Q: What does PBEsol + Kubo-Greenwood give for C randomly substituted for N in titanium(III) nitride [Fm-3m] (5.8 defects per 100 lattice sites, i.e. 12% of the N sublattice, static lattice, directionally averaged) (remark: not checked against measurements)?
A: The ρ_0 is 3.7 uOhm cm and the residual electrical resistivity normalized by defect concentration is 0.64 μΩ cm per % of sites.

Q: What does rev-vdW-DF2 give for the dissociation step *AlH(CH3)F → *AlHF + *CH3 on the (110) facet of RhAl terminated by both Al and Rh?
A: The d(Al–C) at the transition state for the bond being cleaved is 2.62 Å, the modulus of the imaginary harmonic frequency of the transition structure on a rigid slab is 166 cm⁻¹, the q_Bader(ads) at the TS is 0.18 e and the zero-point vibrational energy correction to the forward reaction barrier is -0.04 eV.

Task: estimate the r2SCAN+rVV10 result for CoCp2 adsorbed on amorphous SiO2 with 4.1 Si-CH3 per nm² (intact molecule, surface coverage 0.69 nm^-2) (remark: not checked against measurements; one small patch, and a learned potential made the glass).
Answer: electronic adsorption energy ΔE_ads, exothermic negative -0.51 eV

Task: estimate the r2SCAN+rVV10 result for a freestanding ZrO2 thin film with (111) surfaces and 5 cation layers derived from the cubic P-43m structure (each surface carrying 2 added H2O per 45 Å²) (remark: not checked against measurements).
Answer: ΔE_bulk of the parent phase relative to the m-phase (P21/c) 88.4 meV per cation

Q: What does LAK on r2SCAN geometries give for an O atom (bonded to 1 In, 1 Ga and 1 Zn; 1.66 Å from the defect) at interstitial H (charge -1; as a hydroxyl; nearest metals Ga at 2.5 Å, Zn at 2.5 Å, In at 2.6 Å, In at 2.6 Å and Zn at 3.3 Å) in a-InGaZnO4 cooled at a rate of 3 × 10¹² K/s (remark: such values missed their lab check; a learned potential made the glass; it may ionize in a larger cell; metals trap two of the electrons, and in HSE06 such forms are almost never as stable as charge +1)?
A: The C_Q (e²qQ/h) of ¹⁷O is 4.31 MHz.

Task: estimate the PBE0-D3(BJ) result for the gas-phase reaction Rh(acac)(C2H4)2 + NH3 → Rh(NH2)(C2H4)2 + Hacac (acac: acetylacetonato) (remark: not checked against measurements).
Answer: ΔH_298K for the reaction 158.1 kJ/mol and molar reaction entropy Δ_rS_m at 298 K and 1 bar 62 J/(mol K)

Task: estimate the a mean-field microkinetic model on rev-vdW-DF2 (worse than guessing on published processes) result for thermal atomic layer deposition of CoSi from CoCl2 followed by SiH3CH3 on the mixed Co/Si-terminated CoSi(100) surface (doses: 10 Pa for 2 s then 100 Pa for 10 s, with 5 s purges) (remark: this model missed its lab check; growth from the precursor alone may be false; some by-products' volatility is assumed; saturation is unsure, as dense layers rebuild the surface; no growth of CoSi, with solid C favoured; that may be false, as this functional puts deposition too far uphill; not yet steady; growth may be false, as a reactant would probably just condense).
Answer: net per-cycle Co growth at 100 °C 0.025 atoms/nm² and net per-cycle Si growth at 100 °C 0.049 atoms/nm²

Q: What does LAK on r2SCAN geometries give for a hydroxyl's H at interstitial H (charge +1) in amorphous multicomponent oxide with In, Ga and Zn cations in a mole ratio of 2:1:1 (remark: such values missed their lab check, which had only other elements; a learned potential made the glass; some sites aren't minima in HSE06; some sites include a lasting rearrangement of the glass)?
A: The ²H C_Q magnitude (mean of 27 sites) is 0.226 MHz, the minimum magnitude of the ²H quadrupolar coupling constant C_Q over 27 sites is 0.137 MHz, the maximum magnitude of the ²H quadrupolar coupling constant C_Q over 27 sites is 0.300 MHz, the 1σ scatter of absolute ²H C_Q values over 27 sites is 0.052 MHz, the site-averaged ²H NMR quadrupolar coupling magnitude C_Q (6 sites whose oxygen is bonded to 2 indium and 1 zinc neighbours) is 0.231 MHz and the size of the quadrupole coupling C_Q of ²H (mean over the 7 sites where its O is bonded to 3 In) is 0.259 MHz.